Q: What does r²SCAN give for GeIr4Te7 (R3)?
A: The modulus of rigidity (G) is 73 GPa and the tensile modulus is 184 GPa.

Q: What does r²SCAN give for the (02-21) surface of LaTa2O6 (R32)?
A: The work function Φ is 3.44 eV.

Q: What does r²SCAN give for YInWO₆ (P2/c)?
A: The mean atomic volume is 12.2 Å3/atom.

Task: estimate the r2SCAN+U result for zircon-type titanium orthosilicate.
Answer: net magnetization 0.00 μB per atom

Task: estimate the r²SCAN result for Ag₇CmTiV₇O₈F₃₂ (P1).
Answer: theoretical density 4.88 g/cm^3

Q: What does r²SCAN give for Pt₃Ga₂Si₄ (P3̄m1)?
A: The mean atomic volume is 16.3 Å3/atom.

Task: estimate the r2SCAN+D4 result for CuGaAlO3(OH) (Pmn21).
Answer: theoretical density 5.04 g/cm^3 and energy relative to competing phases 23 meV per atom

Task: estimate the r²SCAN result for CuCd₂ZnS₄ (I4̄2m).
Answer: K_0 68 GPa

Q: What does r²SCAN give for aluminum chromate (Pbcn)?
A: The mean atomic volume is 13.5 Å3/atom.

Q: What does r²SCAN give for LiY2Mg10Si (P4/nmm)?
A: The K_0 is 44 GPa.

Q: What does r²SCAN give for Y₃PdCu (R3)?
A: The theoretical density is 5.97 g/cm^3, the energy relative to competing phases is 40 meV per atom, the cohesive energy of the solid is 4.52 eV per atom and the electronic DOS g(E_F) is 1.17 per eV per atom.

Task: estimate the r2SCAN+rVV10 result for the (301) face of HgB₄As₄S (I4̄) (remark: may be polar).
Answer: surface formation energy 0.74 J/m²

Q: What does r²SCAN give for Zr₂TaSi₂ (Immm)?
A: The net magnetization is 0.00 μB per atom.

Task: estimate the r2SCAN+rVV10 result for La5Os2Si2Sb2O3Br (P4mm).
Answer: formation energy from the elements -2.08 eV per atom

Q: What does r2SCAN+U give for YNiF₅ (C2/c)?
A: The net magnetization is 0.00 μB per atom.

Task: estimate the r2SCAN+rVV10 result for RbNaLi6Si8O20 (P1).
Answer: net magnetization 0.00 μB per atom